We ran DFT (r2SCAN) on GeSe2Y3 (Immm) and found that its 300 K resistivity of 8-nm-wide square nanowires from r2SCAN, corrected for spin-orbit interaction where applicable is 33.0 uOhm cm, its electron transport relaxation time τtr at room temperature (Drude model, r2SCAN, incl. any SOC correction) is 15.0 fs, its phonon-limited resistivity at 77 K from the Ziman formula (r2SCAN, including any spin-orbit correction) is 3.00 uOhm cm, its unscreened plasma frequency (r2SCAN, spin-orbit corrected where applicable) is 4.04 eV, its (1/ρ)(dρ/dT) of the phonon-limited resistivity at room temperature in r2SCAN with any SOC correction is 0.362 % per K and its ratio of the resistivity along the least conductive direction to that along the most conductive is 1.23.

When LaNiOP (P4/nmm) (spin-orbit: if heavy) is calculated with DFT (r2SCAN), the 300 K resistivity of 8-nm-wide square nanowires from r2SCAN, corrected for spin-orbit interaction where applicable is 51.5 uOhm cm.

We ran DFT (r2SCAN) on Ti3VAl2N2 (P3m1) (spin-orbit: if heavy) and found that its 300 K resistivity of 8-nm-wide square nanowires from r2SCAN, corrected for spin-orbit interaction where applicable is 34.9 uOhm cm.

We ran DFT (r2SCAN) on Al2PS (P4/mmm) (spin-orbit: if heavy) and found that its 300 K resistivity of 8-nm-wide square nanowires from r2SCAN, corrected for spin-orbit interaction where applicable is 16.8 uOhm cm.

We ran DFT (r2SCAN) on Al5La2Pd4 (Fmmm) and found that its 300 K resistivity of 8-nm-wide square nanowires from r2SCAN, corrected for spin-orbit interaction where applicable is 39.8 uOhm cm, its electron transport relaxation time τtr at room temperature (Drude model, r2SCAN, incl. any SOC correction) is 11.1 fs, its phonon-limited resistivity at 77 K from the Ziman formula (r2SCAN, including any spin-orbit correction) is 5.67 uOhm cm, its unscreened plasma frequency (r2SCAN, spin-orbit corrected where applicable) is 3.67 eV, its phonon-limited TCR at room temperature is 0.360 % per K and its ρ_max/ρ_min over directions (r2SCAN, SOC-corrected where applicable) is 1.89.

When Al2OY4 (I4/mmm) is calculated with DFT (r2SCAN), the 300 K resistivity of 8-nm-wide square nanowires from r2SCAN, corrected for spin-orbit interaction where applicable is 146.3 uOhm cm, the Drude scattering time τ at room temperature is 17.0 fs, the phonon-limited resistivity at 77 K from the Ziman formula (r2SCAN, including any spin-orbit correction) is 20.05 uOhm cm, the plasma energy ħω_p (r2SCAN) is 1.60 eV, the (1/ρ)(dρ/dT) of the phonon-limited resistivity at room temperature in r2SCAN with any SOC correction is 0.358 % per K and the ρ_max/ρ_min over directions (r2SCAN, SOC-corrected where applicable) is 1.54.

When Ca2GaON (P4/nmm) (spin-orbit: if heavy) is calculated with DFT (r2SCAN), the 300 K resistivity of 8-nm-wide square nanowires from r2SCAN, corrected for spin-orbit interaction where applicable is 25.6 uOhm cm.

We ran DFT (r2SCAN) on cubic Laves phase Be2Cu (spin-orbit: if heavy) and found that its 300 K resistivity of 8-nm-wide square nanowires from r2SCAN, corrected for spin-orbit interaction where applicable is 22.9 uOhm cm.

We ran DFT (r2SCAN) on Ru2ScTi (P4/mmm) (spin-orbit: if heavy) and found that its 300 K resistivity of 8-nm-wide square nanowires from r2SCAN, corrected for spin-orbit interaction where applicable is 14.9 uOhm cm.

When Be12BC5 (P4/mmm) is calculated with DFT (r2SCAN), the 300 K resistivity of 8-nm-wide square nanowires from r2SCAN, corrected for spin-orbit interaction where applicable is 33.2 uOhm cm, the electron transport relaxation time τtr at room temperature (Drude model, r2SCAN, incl. any SOC correction) is 14.2 fs, the phonon-limited resistivity at 77 K from the Ziman formula (r2SCAN, including any spin-orbit correction) is 1.58 uOhm cm, the unscreened plasma frequency (r2SCAN, spin-orbit corrected where applicable) is 3.14 eV, the phonon-limited TCR at room temperature is 0.519 % per K and the ρ_max/ρ_min over directions (r2SCAN, SOC-corrected where applicable) is 20.25.

We ran DFT (r2SCAN) on Rh2Si (Fm-3m) (spin-orbit: if heavy) and found that its 300 K resistivity of 8-nm-wide square nanowires from r2SCAN, corrected for spin-orbit interaction where applicable is 14.1 uOhm cm.

When Cr3TcB8 (Pm) (spin-orbit: if heavy) is calculated with DFT (r2SCAN), the 300 K resistivity of 8-nm-wide square nanowires from r2SCAN, corrected for spin-orbit interaction where applicable is 17.5 uOhm cm.

When AlB6Sc2 (P6/mmm) (spin-orbit: if heavy) is calculated with DFT (r2SCAN), the 300 K resistivity of 8-nm-wide square nanowires from r2SCAN, corrected for spin-orbit interaction where applicable is 18.8 uOhm cm.

We ran DFT (r2SCAN) on Co4Be17Al3 (P-4m2) and found that its 300 K resistivity of 8-nm-wide square nanowires from r2SCAN, corrected for spin-orbit interaction where applicable is 58.4 uOhm cm, its electron transport relaxation time τtr at room temperature (Drude model, r2SCAN, incl. any SOC correction) is 27.8 fs, its phonon-limited resistivity at 77 K from the Ziman formula (r2SCAN, including any spin-orbit correction) is 1.04 uOhm cm, its unscreened plasma frequency (r2SCAN, spin-orbit corrected where applicable) is 2.52 eV, its phonon-limited TCR at room temperature is 0.525 % per K and its ρ_max/ρ_min over directions (r2SCAN, SOC-corrected where applicable) is 1.36.

When ScZr2C3 (C2/m) is calculated with DFT (r2SCAN), the 300 K resistivity of 8-nm-wide square nanowires from r2SCAN, corrected for spin-orbit interaction where applicable is 91.3 uOhm cm, the electron transport relaxation time τtr at room temperature (Drude model, r2SCAN, incl. any SOC correction) is 9.6 fs, the phonon-limited resistivity at 77 K from the Ziman formula (r2SCAN, including any spin-orbit correction) is 6.96 uOhm cm, the unscreened plasma frequency (r2SCAN, spin-orbit corrected where applicable) is 2.50 eV, the phonon-limited TCR at room temperature is 0.445 % per K and the ρ_max/ρ_min over directions (r2SCAN, SOC-corrected where applicable) is 2.30.

We ran DFT (r2SCAN) on In3S2Se2 (C2/m) and found that its 300 K resistivity of 8-nm-wide square nanowires from r2SCAN, corrected for spin-orbit interaction where applicable is 83.5 uOhm cm, its electron transport relaxation time τtr at room temperature (Drude model, r2SCAN, incl. any SOC correction) is 5.2 fs, its phonon-limited resistivity at 77 K from the Ziman formula (r2SCAN, including any spin-orbit correction) is 15.64 uOhm cm, its plasma energy ħω_p (r2SCAN) is 3.38 eV, its (1/ρ)(dρ/dT) of the phonon-limited resistivity at room temperature in r2SCAN with any SOC correction is 0.351 % per K and its ρ_max/ρ_min over directions (r2SCAN, SOC-corrected where applicable) is 4.68.

When LiNi2Si (Fm-3m) (spin-orbit: if heavy) is calculated with DFT (r2SCAN), the 300 K resistivity of 8-nm-wide square nanowires from r2SCAN, corrected for spin-orbit interaction where applicable is 15.3 uOhm cm.

When AlB6Sc4 (Cmmm) (spin-orbit: if heavy) is calculated with DFT (r2SCAN), the 300 K resistivity of 8-nm-wide square nanowires from r2SCAN, corrected for spin-orbit interaction where applicable is 22.6 uOhm cm.

When AlCTi2 MAX phase (spin-orbit: if heavy) is calculated with DFT (r2SCAN), the 300 K resistivity of 8-nm-wide square nanowires from r2SCAN, corrected for spin-orbit interaction where applicable is 16.8 uOhm cm.

When LaBe2N2 (P4/mbm) (spin-orbit: if heavy) is calculated with DFT (r2SCAN), the 300 K resistivity of 8-nm-wide square nanowires from r2SCAN, corrected for spin-orbit interaction where applicable is 63.6 uOhm cm.

We ran DFT (r2SCAN) on V5SiC2 (I4/mcm) and found that its 300 K resistivity of 8-nm-wide square nanowires from r2SCAN, corrected for spin-orbit interaction where applicable is 33.6 uOhm cm, its electron transport relaxation time τtr at room temperature (Drude model, r2SCAN, incl. any SOC correction) is 16.3 fs, its phonon-limited resistivity at 77 K from the Ziman formula (r2SCAN, including any spin-orbit correction) is 1.24 uOhm cm, its unscreened plasma frequency (r2SCAN, spin-orbit corrected where applicable) is 3.40 eV, its (1/ρ)(dρ/dT) of the phonon-limited resistivity at room temperature in r2SCAN with any SOC correction is 0.461 % per K and its ρ_max/ρ_min over directions (r2SCAN, SOC-corrected where applicable) is 1.45.

When β-Ga is calculated with DFT (r2SCAN) (remark: relaxed again into space group Cmcm), the 300 K resistivity of 8-nm-wide square nanowires from r2SCAN, corrected for spin-orbit interaction where applicable is 15.0 uOhm cm, the electron transport relaxation time τtr at room temperature (Drude model, r2SCAN, incl. any SOC correction) is 4.4 fs, the phonon-limited resistivity at 77 K from the Ziman formula (r2SCAN, including any spin-orbit correction) is 2.09 uOhm cm, the unscreened plasma frequency (r2SCAN, spin-orbit corrected where applicable) is 10.67 eV, the (1/ρ)(dρ/dT) of the phonon-limited resistivity at room temperature in r2SCAN with any SOC correction is 0.343 % per K and the ratio of the resistivity along the least conductive direction to that along the most conductive is 1.54.

When AlFe4Si3 (Im-3m) (spin-orbit: if heavy) is calculated with DFT (r2SCAN), the 300 K resistivity of 8-nm-wide square nanowires from r2SCAN, corrected for spin-orbit interaction where applicable is 16.6 uOhm cm.

We ran DFT (r2SCAN) on AlN3Zr4 (P6_3/mmc) (spin-orbit: if heavy) and found that its 300 K resistivity of 8-nm-wide square nanowires from r2SCAN, corrected for spin-orbit interaction where applicable is 79.4 uOhm cm.

We ran DFT (r2SCAN) on CaCu2Al (R-3m) and found that its 300 K resistivity of 8-nm-wide square nanowires from r2SCAN, corrected for spin-orbit interaction where applicable is 30.3 uOhm cm, its electron transport relaxation time τtr at room temperature (Drude model, r2SCAN, incl. any SOC correction) is 10.2 fs, its phonon-limited resistivity at 77 K from the Ziman formula (r2SCAN, including any spin-orbit correction) is 3.47 uOhm cm, its unscreened plasma frequency (r2SCAN, spin-orbit corrected where applicable) is 4.70 eV, its (1/ρ)(dρ/dT) of the phonon-limited resistivity at room temperature in r2SCAN with any SOC correction is 0.364 % per K and its ρ_max/ρ_min over directions (r2SCAN, SOC-corrected where applicable) is 1.28.

When Ga2LaZn2 (I4/mmm) (spin-orbit: if heavy) is calculated with DFT (r2SCAN), the 300 K resistivity of 8-nm-wide square nanowires from r2SCAN, corrected for spin-orbit interaction where applicable is 32.0 uOhm cm.

When CGeMoTi2 (Cmcm) (spin-orbit: if heavy) is calculated with DFT (r2SCAN), the 300 K resistivity of 8-nm-wide square nanowires from r2SCAN, corrected for spin-orbit interaction where applicable is 53.0 uOhm cm.

When CuPd5Zn3 (P-31m) (spin-orbit: if heavy) is calculated with DFT (r2SCAN), the 300 K resistivity of 8-nm-wide square nanowires from r2SCAN, corrected for spin-orbit interaction where applicable is 24.5 uOhm cm.

When B4MgTi (P6/mmm) (spin-orbit: if heavy) is calculated with DFT (r2SCAN), the 300 K resistivity of 8-nm-wide square nanowires from r2SCAN, corrected for spin-orbit interaction where applicable is 19.8 uOhm cm.

When Na2AgAl4Si2 (I4/mmm) (spin-orbit: if heavy) is calculated with DFT (r2SCAN), the 300 K resistivity of 8-nm-wide square nanowires from r2SCAN, corrected for spin-orbit interaction where applicable is 32.1 uOhm cm.

When In4Rh3Ru (R3) is calculated with DFT (r2SCAN), the 300 K resistivity of 8-nm-wide square nanowires from r2SCAN, corrected for spin-orbit interaction where applicable is 67.4 uOhm cm, the Drude scattering time τ at room temperature is 12.1 fs, the phonon-limited resistivity at 77 K from the Ziman formula (r2SCAN, including any spin-orbit correction) is 10.10 uOhm cm, the plasma energy ħω_p (r2SCAN) is 2.79 eV, the (1/ρ)(dρ/dT) of the phonon-limited resistivity at room temperature in r2SCAN with any SOC correction is 0.349 % per K and the ρ_max/ρ_min over directions (r2SCAN, SOC-corrected where applicable) is 1.32.

When Sc4SeS3 (Cmmm) is calculated with DFT (r2SCAN), the 300 K resistivity of 8-nm-wide square nanowires from r2SCAN, corrected for spin-orbit interaction where applicable is 46.4 uOhm cm, the electron transport relaxation time τtr at room temperature (Drude model, r2SCAN, incl. any SOC correction) is 7.0 fs, the phonon-limited resistivity at 77 K from the Ziman formula (r2SCAN, including any spin-orbit correction) is 6.26 uOhm cm, the plasma energy ħω_p (r2SCAN) is 4.03 eV, the (1/ρ)(dρ/dT) of the phonon-limited resistivity at room temperature in r2SCAN with any SOC correction is 0.367 % per K and the ρ_max/ρ_min over directions (r2SCAN, SOC-corrected where applicable) is 1.78.